RPBE predicts that the point defect F_{O} (next to 2 Zr) in ZrHfBa2O6 [P4/mmm] (site fraction 1/18) (remark: doubtful: it includes the strain energy of another functional's geometry) has a substitution energy of 0.72 eV.